{"compound": "orthorhombic CaSc2O4(100)/hexagonal ZnO(10-10) heterostructure", "method": "r2SCAN+rVV10 with HSE06 band edges", "valence band offset ΔE_v (positive if lower in ZnO) [eV]": 0.0201, "conduction band offset ΔE_c (positive if lower in ZnO) [eV]": 2.69}
{"compound": "cubic MgAl2O4(110)/cubic Cu3NbSe4(110) heterostructure", "method": "r2SCAN+rVV10 with HSE06 band edges", "valence band offset ΔE_v (positive if lower in Cu3NbSe4) [eV]": -2.00, "conduction band offset ΔE_c (positive if lower in Cu3NbSe4) [eV]": 3.12}
{"compound": "rhombohedral La2GeI2(0001)/cubic Si(111) heterostructure", "method": "r2SCAN+rVV10 with HSE06 band edges", "valence band offset ΔE_v (positive if lower in Si) [eV]": 0.109, "conduction band offset ΔE_c (positive if lower in Si) [eV]": -0.371}
{"compound": "α-CaF2(111)/trigonal SnSe2(0001) heterostructure", "method": "r2SCAN+rVV10 with HSE06 band edges", "valence band offset ΔE_v (positive if lower in SnSe2) [eV]": -2.99, "conduction band offset ΔE_c (positive if lower in SnSe2) [eV]": 5.23}
{"compound": "rhombohedral CaPdF6(01-12)/cubic Cu3TaSe4(110) heterostructure", "method": "r2SCAN+rVV10 with HSE06 band edges", "valence band offset ΔE_v (positive if lower in Cu3TaSe4) [eV]": -3.11, "conduction band offset ΔE_c (positive if lower in Cu3TaSe4) [eV]": -1.07}
{"compound": "cubic MgAl2O4(110)/cubic GeTe(110) heterostructure, coincidence cell 2", "method": "r2SCAN+rVV10 with HSE06 band edges", "valence band offset ΔE_v (positive if lower in GeTe) [eV]": -3.90, "conduction band offset ΔE_c (positive if lower in GeTe) [eV]": 3.09}
{"compound": "Fd-3m ZnGa2O4(100) on Pa-3 PtAs2(100)", "method": "r2SCAN+rVV10 with HSE06 band edges", "valence band offset ΔE_v (positive if lower in PtAs2) [eV]": -3.42, "conduction band offset ΔE_c (positive if lower in PtAs2) [eV]": 0.288}
{"compound": "cubic Ge(111)/orthorhombic YF3(101) heterostructure", "method": "r2SCAN+rVV10 with HSE06 band edges", "valence band offset ΔE_v (positive if lower in YF3) [eV]": 6.79, "conduction band offset ΔE_c (positive if lower in YF3) [eV]": -2.85}